When substitutional chromium on the silicon site (Cr_Si) in zinc-blende Ge₀.₅Si₀.₅ is calculated with hybrid DFT (HSE06) (remark: unreliable, as a larger cell changes the relaxation energy greatly; this method missed its lab check on levels), the mean phonon energy (hole capture at charge -1) is 28 meV.